First-principles data

## BaSrV2O7 (space group C2)
DFT (PBEsol) results
remark: doubtful: the cell and its end members may not have kept one structure
enthalpy of mixing ΔH_mix from the C2/m end members Sr2V2O7 and Ba2V2O7: -0.310 meV atom⁻¹